Computed values

When Rb2NbS3 (P-1) is calculated with r²SCAN+rVV10, the electron mass (at 15° from [1−1−1]) is 1.3 m_e, the electron mass (at 9° from [110]) is 3.5 m_e and the electron mass (at 15° from [1−11]) is 4.7 m_e.
When BaMnO6Te (P312) is calculated with r²SCAN+U, the electron mass (in the ab plane) is 12 m_e and the electron mass (along c) is 16 m_e.
When S3V (P2_1/m) is calculated with r²SCAN+rVV10, the electron mass (along a) is 0.60 m_e, the electron mass (along b) is 0.98 m_e and the electron mass (normal to the ab plane) is 19 m_e.
When BrClLi2 (P-4m2) is calculated with r2SCAN, the electron mass (in the ab plane) is 0.51 m_e and the electron mass (along c) is 0.46 m_e.
When AgPdS3Sb (P2_12_12_1) is calculated with r2SCAN, the electron mass (along a) is 1.1 m_e, the electron mass (along c) is 1.3 m_e and the electron mass (along b) is 1.6 m_e.
We ran r2SCAN on B4GdO12Sc3 (P-1) and found that its electron mass (at 24° from [11−1]) is 1.9 m_e, its electron mass (at 12° from [101]) is 2.2 m_e and its electron mass (at 25° from [1−1−1]) is 2.4 m_e.
We ran r2SCAN on AgNa5S3 (C2/c) and found that its electron mass (at 4° from c) is 0.26 m_e, its electron mass (along b) is 0.29 m_e and its electron mass (at 4° from the normal to the bc plane) is 0.30 m_e.
When BaBeS2 (Ama2) is calculated with r2SCAN, the electron mass (along a) is 0.66 m_e, the electron mass (along b) is 1.8 m_e and the electron mass (along c) is 3.3 m_e.
We ran r2SCAN on CrFe2Se4 (Cm) and found that its electron mass (along b) is 2.3 m_e, its electron mass (at 6° from a) is 3.4 m_e and its electron mass (at 6° from the normal to the ab plane) is 5.3 m_e.
When MnS5Zn4 (P3m1) is calculated with r2SCAN, the electron mass (in the ab plane) is 2.2 m_e and the electron mass (along c) is 22 m_e.
We ran r2SCAN on FeGe2La6S14 (P3) and found that its electron mass (in the ab plane) is 13 m_e and its electron mass (along c) is 3.5 m_e.
We ran r2SCAN on K3NaO6Sn2 (C2/m) and found that its electron mass (at 2° from the normal to the ab plane) is 0.47 m_e and its electron mass (across that direction) is 0.35 m_e.